{"formula": "C3H9AlCl3P", "sg": "P21/m", "xc": "r²SCAN+rVV10", "m_e* along c [m_0]": 0.84, "electron mass parallel to the b-axis [m_0]": 2.0, "m_e* (⊥ bc) [m_0]": 4.8}
{"formula": "NaAgF3", "sg": "P21/c", "xc": "HSE06 hybrid DFT", "largest absolute integrated magnetization in any Ag atomic sphere [μ_B]": 0.59, "largest absolute integrated magnetization in any F atomic sphere [μ_B]": 0.11}
{"formula": "KTlPbSe2", "sg": "C2/m", "xc": "r²SCAN+rVV10", "energy separation ΔE to the next valence band [eV]": 0.03}
{"formula": "Ca2LuRuO6", "sg": "C2/m", "xc": "r2SCAN meta-GGA", "net spin moment [μB/atom]": 0.00}